- barium tantalum tin oxide Ba₂TaSnO₆ (No. 123): DFT (r2SCAN) density of states N(E) averaged over approximately EF ± 0.2 eV 0.099 states/eV per atom
- intermetallic Ca₂PdAu₃Cd₂ (No. 156), on the lattice of Ca2PdAu3In2: DFT (PBEsol) density of states N(E) averaged over approximately EF ± 0.2 eV 0.377 states/eV per atom, Voigt–Reuss–Hill shear modulus 23.72 GPa, E_Hill 64.53 GPa, C11 115.7 GPa, C12 77.94 GPa, C13 51.49 GPa
- intermetallic Y₂MgAl (No. 123): DFT (PBEsol) density of states N(E) averaged over approximately EF ± 0.2 eV 0.681 states/eV per atom, mean Fermi speed 2.933 10⁵ m/s, Voigt–Reuss–Hill shear modulus 32.68 GPa, E_Hill 81.84 GPa, C11 76.51 GPa, C12 43.31 GPa
- intermetallic TaCo (No. 62): hybrid DFT (HSE06) density of states N(E) averaged over approximately EF ± 0.2 eV 0.270 states/eV per atom, Voigt–Reuss–Hill shear modulus 113.0 GPa, E_Hill 294.8 GPa, Voigt-Reuss-Hill Poisson ratio ν_VRH 0.304, longitudinal sound velocity vl (polycrystalline) 5.308 km/s, isotropic aggregate VS 2.818 km/s
- intermetallic Cr₄Ru (No. 87): DFT (PBEsol) density of states N(E) averaged over approximately EF ± 0.2 eV 1.152 states/eV per atom
- intermetallic RhCo₂CuAl₄ (No. 166): OFR2 density of states N(E) averaged over approximately EF ± 0.2 eV 0.611 states/eV per atom
- Al2 Fe1 Ir2 Mn1 Ti2 (No. 115): rVV10 density of states N(E) averaged over approximately EF ± 0.2 eV 0.581 states/eV per atom, near-EF spin polarization -79.58 %, Voigt–Reuss–Hill shear modulus 104.8 GPa, E_Hill 268.7 GPa, C11 355.8 GPa, C12 115.8 GPa
- Nb4Ru5Al (P4/mmm): TM density of states N(E) averaged over approximately EF ± 0.2 eV 0.892 states/eV per atom
- Mg1 Mn1 S1 Te1 (No. 123): rVV10+SOC (remark: not the ground state) density of states N(E) averaged over approximately EF ± 0.2 eV 0.389 states/eV per atom, maximum local spin moment 3.997 μB, largest single-atom μ_orb (magnitude) 0.029 μB
- gamma''-NbNi3 (I4/mmm), +1% uniaxial strain along [001]: DFT (r2SCAN) density of states N(E) averaged over approximately EF ± 0.2 eV 0.393 states/eV per atom, mean Fermi speed 4.229 10⁵ m/s, total energy per atom referenced to zero strain 0.725 meV per atom, tension-positive uniaxial stress 2.142 GPa
- Y2FePt3Si4 (P-4m2): DFT (LDA) density of states N(E) averaged over approximately EF ± 0.2 eV 0.438 states/eV per atom
- intermetallic AgCu₄NiSn₂ (No. 25), -2% uniaxial strain along [010]: DFT (r2SCAN) density of states N(E) averaged over approximately EF ± 0.2 eV 0.333 states/eV per atom, total energy per atom referenced to zero strain 2.109 meV per atom, tension-positive uniaxial stress -2.429 GPa
- intermetallic SnNi₃ (No. 139): DFT (r2SCAN) density of states N(E) averaged over approximately EF ± 0.2 eV 0.897 states/eV per atom
- AgCu4CoSn2 (Pmm2), -1% biaxial strain in the (010) plane: optPBE-vdW (remark: doubtful) density of states N(E) averaged over approximately EF ± 0.2 eV 0.599 states/eV per atom, near-EF spin polarization -33.88 %, maximum local spin moment 0.790 μB, total energy per atom referenced to zero strain 1.456 meV per atom
- titanium aluminum carbide Ti₂Al₂C₃ (No. 12), on the lattice of Hf2Al2C3: DFT (r2SCAN) density of states N(E) averaged over approximately EF ± 0.2 eV 0.471 states/eV per atom
- Ag2S3 (R-3m): rVV10 density of states N(E) averaged over approximately EF ± 0.2 eV 0.539 states/eV per atom
- intermetallic TiRu₂Al (No. 123): BLYP density of states N(E) averaged over approximately EF ± 0.2 eV 0.592 states/eV per atom, mean Fermi speed 4.109 10⁵ m/s
- intermetallic MnAu₆Ag₂ (No. 12), +2.4% biaxial strain in the (100) plane: DFT (PBEsol) density of states N(E) averaged over approximately EF ± 0.2 eV 0.317 states/eV per atom, near-EF spin polarization -7.79 %, maximum local spin moment 4.088 μB, total energy per atom referenced to zero strain 11.00 meV per atom, ⟨σ∥⟩ (tension positive) 4.422 GPa
- intermetallic Fe₃Ni (No. 123): DFT (PBEsol) (remark: doubtful: two programs disagree under PBEsol) density of states N(E) averaged over approximately EF ± 0.2 eV 1.133 states/eV per atom
- Sc5Co4Cu (P4/mmm): DFT (LDA) density of states N(E) averaged over approximately EF ± 0.2 eV 0.532 states/eV per atom
- intermetallic Cu₂In₃Au₂ (No. 12): DFT (PBEsol) density of states N(E) averaged over approximately EF ± 0.2 eV 0.332 states/eV per atom
- intermetallic TaAu (No. 67): OFR2 density of states N(E) averaged over approximately EF ± 0.2 eV 0.690 states/eV per atom, mean Fermi speed 4.879 10⁵ m/s
- BaCdBiCl (P4/nmm): optB86b-vdW density of states N(E) averaged over approximately EF ± 0.2 eV 0.066 states/eV per atom
- intermetallic NiPt₂ (No. 65): SCAN density of states N(E) averaged over approximately EF ± 0.2 eV 1.076 states/eV per atom, near-EF spin polarization -45.58 %, maximum local spin moment 1.044 μB